Calculated properties

trigonal YZr2N3 [P-3m1, no. 164], (01-18) facet | DFT (r2SCAN) | surface energy per unit area 1.36 J/m²